Simulation summary

| Formula | Symmetry | Method | Remark | ΔH_mix relative to AlSb (P63mc) and GaSb (P63mc) [meV per atom] |
|---|---|---|---|---|
| Al3GaSb4 | P3m1 | DFT (PBE) | doubtful: the cell and its end members may not have kept one structure | 1.379 |